According to DFT (PBEsol), TaNiAl$_2$ (No. 139) (at the lattice parameters of TaNiGa$_2$) has an electronic DOS in a window of about ±0.2 eV centered on the Fermi energy of 0.984 states/eV per atom, a ⟨v$_F$⟩ of 2.330 10⁵ m/s and a largest atomic spin magnetic moment of 0.000 μ_B.